Calculated properties

At the optB88-vdW//r2SCAN+rVV10 level, the reaction Hf(OtBu)4 → C16H35HfO4* + H* (by C-H scission; Hf(OtBu)4 = tetrakis(tert-butoxo)hafnium) at a full inhibitor layer of ethanol (bound by EtOH → C2H5O* + ½ H2; 6.7 per nm²) on clean W(110) (1.48 nm² cell) (remark: not checked against measurements; an unconfirmed saddle) shows a TS energy relative to separated reactants of 1.74 eV, a ΔE‡ (from the adsorbed state) of 2.85 eV and an increase in TS energy caused by the inhibitor, relative to the uninhibited surface, each at its best site of 4.09 eV.
According to HSE06-D3(BJ)//r2SCAN+rVV10, the reaction O-[C3H9Si]* + HfCl4 → O-HfCl3* + [C3H9Si]Cl at a full inhibitor layer of (dimethylamino)trimethylsilane (bound by SiMe3(NMe2) + H* → SiC3H9* + C2H7N; 2.5 per nm²), less one molecule per cell, on a-HfO2 (6.7 OH/nm²) (1.19 nm² cell) (remark: not checked against measurements; one patch of a glass that a learned potential made) has a TS energy relative to separated reactants of -0.28 eV, a ΔE‡ (from the adsorbed state) of 2.43 eV, an adsorbed-product state energy with respect to the isolated reactants of -1.44 eV and a reaction energy including product desorption, relative to the separated reactants of -0.61 eV.
According to rev-vdW-DF2//r2SCAN+rVV10, the reaction N-H* + Hf(NEtMe)4 → N-Hf(NEtMe)3* + HNEtMe (Hf(NEtMe)4 = tetrakis(ethylmethylamido)hafnium) at a full inhibitor layer of acetic acid (bound by AcOH + NH2* → C2H3O2* + NH3; 4.3 per nm²), less one molecule per cell, on a-Si3N4 surface bearing 4.3 NH2 groups and 4.3 NH groups per nm² (1.16 nm² cell) (remark: not checked against measurements; its edge-sharing tetrahedra may be unusually reactive; one patch of a glass that a learned potential made; the slab has a lower form) has a TS energy relative to separated reactants of 0.27 eV, an increase in TS energy caused by the inhibitor, relative to the uninhibited surface, each at its best site of 0.85 eV, an adsorbed-product state energy with respect to the isolated reactants of 0.28 eV and a reaction energy including product desorption, relative to the separated reactants of 0.28 eV.
According to rev-vdW-DF2//r2SCAN+rVV10, the reaction O-H* + HfCp(NMe2)3 → O-Hf(C5H5)(NMe2)2* + HNMe2 (HfCp(NMe2)3 = (cyclopentadienyl)tris(dimethylamido)hafnium) at a full inhibitor layer of butyl(dimethylamino)dimethylsilane (bound by SiMe2(nBu)(NMe2) + H* → SiC6H15* + C2H7N; 2.1 per nm²) on a-SiO2 (4.1 OH/nm²) (1.45 nm² cell) (remark: not checked against measurements; an unconfirmed saddle; one patch of a glass that a learned potential made; the slab has a lower form) has a TS energy relative to separated reactants of 0.36 eV, a ΔE‡ (from the adsorbed state) of 1.06 eV and an increase in TS energy caused by the inhibitor, relative to the uninhibited surface, each at its best site of 1.82 eV.
At the rev-vdW-DF2//r2SCAN+rVV10 level, the reaction [C6H6N]* + Mo(cht)(CO)3 → [C6H6N]Mo(cht)(CO)2* + CO (Mo(cht)(CO)3 = tricarbonyl(cycloheptatriene)molybdenum) at a full inhibitor layer of aniline (bound by aniline + OH* → C6H6N* + H2O; 4.5 per nm²) on a-Al2O3 (7.2 OH/nm²) (1.11 nm² cell) (remark: not checked against measurements; from a constrained structure, not a true saddle; one patch of a glass that a learned potential made; the slab has a lower form) shows a TS energy relative to separated reactants of 5.45 eV and a ΔE‡ (from the adsorbed state) of 5.97 eV.
At the r2SCAN+rVV10 level, the reaction Hf(NMe2)4 → C8H23HfN4* + H* (by C-H scission; Hf(NMe2)4 = tetrakis(dimethylamido)hafnium) at a full inhibitor layer of 3-hexyne (bound by hexyne → C6H9* + ½ H2; 3.2 per nm²), less one molecule per cell, on bare Ru(0001) (1.57 nm² cell) (remark: not checked against measurements) shows a TS energy relative to separated reactants of 0.23 eV, a ΔE‡ (from the adsorbed state) of 0.93 eV, an increase in TS energy caused by the inhibitor, relative to the uninhibited surface, each at its best site of 3.80 eV and an adsorbed-product state energy with respect to the isolated reactants of -0.37 eV.
According to r2SCAN+rVV10, the reaction MoO2Cl2 → MoO2Cl* + Cl* at a full inhibitor layer of pyridine (bound by pyridine → C5H4N* + ½ H2; 4.7 per nm²) on clean Cu(111) (1.48 nm² cell) (remark: not checked against measurements; the inhibitors move aside, over an unknown barrier) has a TS energy relative to separated reactants of 0.39 eV, an increase in TS energy caused by the inhibitor, relative to the uninhibited surface, each at its best site of 1.75 eV and an adsorbed-product state energy with respect to the isolated reactants of -0.70 eV.